Calculated properties

Compound; Space group; Case; Theory; Remark; Result
amorphous In-Ga-Zn oxide (In:Ga:Zn = 1:1:2); -; "H atom (neighbours Zn at 1.68 Å (which has 3 O), Zn at 1.74 Å (4 O), In at 2.29 Å (4 O); nearest O at 2.74 and 2.88 Å) at an O vacancy holding two H (charge +2; as one H on metal and a hydroxyl; the missing O was bonded to 1 In, 1 Ga and 2 Zn; nearest metals Zn at 2.0 Å, Zn at 2.0 Å, In at 2.2 Å, Ga at 2.4 Å and Zn at 3.4 Å)"; LAK on r2SCAN geometries; "such values missed their lab check, which had only other elements; a learned potential made the glass"; "²H quadrupole coupling constant C_Q -0.042 MHz; η (EFG) 0.64"
amorphous SiO2 with fluorine, reconstructed; -; one impact of a neutral 50 eV Ar atom, impact at θi = 30°, aimed 1.24 Å off O lying 2.6 Å below the top and 1.90 Å off Si lying 4.0 Å below the top, slab held at 0 K, depths counted downward from the highest host atom, negative above it; r2SCAN molecular dynamics; "one trajectory, not a mean; a learned potential made the glass"; Ek(slab) after 160 fs 9.54 eV
N2H4 on Cp-precovered Mo(321) (2.4 Cp/nm²); -; 1.67 nm² surface supercell; RPBE//rev-vdW-DF2; "the same calculation in rev-vdW-DF2 missed its lab check on clean surfaces; the layer has a lower arrangement that the search missed"; E_ads (negative if bound) -0.50 eV
normal Si–Si bond plus one extra F atom near the interface of SiO2 with strain-relaxed Si0.25Ge0.75(001); -; 0.7 Å deep in Si0.25Ge0.75, measured from interface 2; hybrid DFT (HSE06); "one site in one model; a metastable level; this method missed its lab check"; Et − Ev (+1/0), Si0.25Ge0.75 0.41 eV
surface reaction CHCHCHC* → C2H2* + CHC* on C54 TiSi2(131) (Si/Ti termination, a < b < c setting); -; -; harmonic transition-state theory on r2SCAN+rVV10//rev-vdW-DF2; the same calculation in rev-vdW-DF2 missed its lab check on barriers; "log10 k_fwd (s⁻¹) at 200 °C -6.5; log10 k_fwd (s⁻¹) at 300 °C -3.0; log10 k_fwd (s⁻¹) at 400 °C -0.5; log₁₀(k_−1/s⁻¹), reverse step, per site with θ = 1 for each reacting adsorbate, T = 300 °C 0.2"
sinoite (Si2N2O); -; O_N–N_O center, charge +1, spin 1/2, about C1 symmetry, nucleus: Si with 4 N at 1.70 to 1.72 Å, 1.7 Å from the atom with the most spin; r2SCAN on HSE06 geometries; -; Voronoi spin population of the atom -0.005 electrons
the reaction HCOOH* → COOH* + H* on Ru(0001) precovered with 1.3 (Cp) per nm²; -; 1.59 nm² cell; harmonic transition-state theory on r2SCAN+rVV10//rev-vdW-DF2; the same calculation in rev-vdW-DF2 missed its lab check on clean surfaces' barriers; "log10 k_fwd (s⁻¹) at 200 °C 12.3; log10 k_fwd (s⁻¹) at 300 °C 12.3; log10 k_fwd (s⁻¹) at 400 °C 12.4; log₁₀(k_−1/s⁻¹), reverse step, per site with θ = 1 for each reacting adsorbate, T = 300 °C 3.7"
amorphous gallium-zinc oxide (2:1 Ga:Zn); -; "Zn atom (neighbours O at 1.89, 1.96, 1.96 and 1.99 Å; nearest metal Ga at 2.83 Å), quenched structure 6, no defects"; r2SCAN ΔSCF; "not checked against measurements; a learned potential made the glass"; core-electron binding energy shift ΔCEBE of Zn 2p from the Zn mean in the defect-free film -0.13 eV
amorphous indium-gallium oxide (1:2 In:Ga); -; pristine; r2SCAN with semicore states; "such values missed their lab check; a learned potential made the glass"; "ensemble average of the mean ¹⁷O C_Q magnitude over 8 quenched structures 4.51 MHz; mean absolute ¹⁷O quadrupolar coupling constant C_Q (minimum of 8 quenched samples) 4.31 MHz; mean ¹⁷O QCC magnitude (C_Q, highest of 8 quenched configurations) 4.81 MHz; 1σ sample-to-sample spread in the mean absolute ¹⁷O quadrupolar coupling constant C_Q across 8 quenched samples 0.17 MHz; gallium-71 mean absolute C_Q (average of 8 quenched samples) 18.5 MHz; gallium-71 mean absolute C_Q (min of 8 quenched samples) 17.2 MHz"
freestanding ZrO2 membrane with (101) faces and 6 cation layers, derived from the tetragonal P42/nmc polymorph; -; indexed on a 3.6 × 3.6 × 5.2 Å cell, with 2 H2O taken up on each face, doped with 2 Al for Zr and 1 O vacancy per 45 Å² cell, dopants in the second cation layer; r2SCAN+rVV10; "not checked against measurements; includes a lasting rearrangement of the host"; "average ECN of Al 4.9; average Al bond length 1.868 Å; average Bader charge on the aluminum atoms 2.51 e; Al–Al NN distance 3.04 Å; shortest Al–vacancy distance d(Al–V_O) 2.58 Å; average bond vector change in regions remote from the dopants 0.03 Å"
Ir(111) with 0.25 ML of O in fcc hollows, (2×2); -; "band of the C-H stretch of CH bonded to two C, Ir and Pt (mixed with the symmetric C-H stretch of CH3 bonded to Pt; one mode per cell) at the reacting site after the step Pt(MeCp)Me3 → C9H15Pt* + H* (Pt(MeCp)Me3 dissociates at a C-H bond of the ring's methyl), 1.0 nm² supercell"; r2SCAN+rVV10; "not checked against measurements; the product may have lower forms"; IR intensity per cell from the dynamic dipole normal to the surface 3.5 km/mol
HfZrO4; Pc; N on O's site next to Ta on Hf's site, polar orthorhombic phase, Hf and Zr in alternate (001) planes, charge -2, on the O site with 2 Hf at 2.13 to 2.25 Å and 2 Zr at 2.13 to 2.26 Å; DFT (r2SCAN); such values missed their lab check, which had only other elements; "initial-state Hf 4f core-level binding energy shift relative to the pristine crystal for an atom 2.6 Å from the defect center -0.47 eV; initial-state Zr 3d core-level binding energy shift relative to the pristine crystal for an atom 2.6 Å from the defect center -0.43 eV; initial-state Zr 3d core-level binding energy shift relative to the pristine crystal for an atom 2.8 Å from the defect center -0.42 eV; initial-state Zr 3d core-level binding energy shift relative to the pristine crystal for an atom 3.4 Å from the defect center -0.97 eV; initial-state Zr 3d core-level binding energy shift relative to the pristine crystal for an atom 3.7 Å from the defect center -0.49 eV; initial-state Hf 4f core-level binding energy shift relative to the pristine crystal for an atom 3.8 Å from the defect center -0.44 eV"